Computed values

Calculations on Fe substituting for Ru in MgRuNi2C (space group P4/mmm) (1 in 6) with DFT (PBEsol) yield a substitutional energy of 0.14 eV. Calculations on a vanadium atom occupying a Ta lattice site in ordered Ta<sub>0.25</sub>Nb<sub>0.75</sub>C (space group Pm-3m, cubic) (sublattice concentration 1/4) with SevenNet-0 (machine-learned potential) yield a substitutional energy of 0.95 eV. With r²SCAN-L, we obtain for the Hf<sub>Pt</sub> defect in 1T-PtS<sub>2</sub> (sublattice concentration 1/9) (remark: doubtful: it includes the strain energy of another functional's geometry) a substitutional energy of -3.49 eV. With HSE06 hybrid DFT, we obtain for the S<sub>As</sub> defect (site 1 of 4) in CdIn<sub>4</sub>As<sub>4</sub>Se (space group R3m, rhombohedral) (sublattice concentration 1/16) (remark: doubtful: it includes the strain energy of another functional's geometry) a substitutional energy of 0.10 eV. With r2SCAN meta-GGA, we obtain for the Hg<sub>Zn</sub> defect in Mg<sub>3</sub>Pt<sub>3</sub>Zn<sub>2</sub> (space group P6<sub>3</sub>/mcm, hexagonal) (sublattice concentration 1/8) a substitutional energy of 0.99 eV. With r2SCAN meta-GGA, we obtain for Sb substituting for S in AgCu2TiS4 (space group I-42m) (1 in 16) a substitutional energy of 1.59 eV. Calculations on the Pb<sub>Sn</sub> defect (site 3 of 4) in La<sub>3</sub>Ru<sub>2</sub>Sn<sub>7</sub> (space group P2/m, monoclinic) (sublattice concentration 1/14) with rev-vdW-DF2 (remark: doubtful: it includes the strain energy of another functional's geometry) yield a substitutional energy of 0.56 eV. With r2SCAN meta-GGA, we obtain for the Te<sub>S</sub> defect (site 2 of 2) in ordered CuBS<sub>1.5</sub>Se<sub>0.5</sub> (space group C2, monoclinic) (sublattice concentration 1/12) a substitutional energy of 1.74 eV.